Computed values

| formula | space group | theory | formation enthalpy [eV atom⁻¹] |
|---|---|---|---|
| monoclinic C$_{6}$H$_{14}$ClNO | P2$_{1}$, monoclinic | r2SCAN+rVV10 | -0.3 |
| tetragonal Fe$_{3}$Gd$_{2}$Si$_{5}$ | P4/mnc, tetragonal | r2SCAN | -0.5 |
| tetragonal AgCmTe$_{2}$ | P$\bar{4}$2$_{1}$m, tetragonal | r2SCAN+rVV10 | -1.0 |
| cubic francium chloride | Fm$\bar{3}$m, cubic | r2SCAN+rVV10 | -2.2 |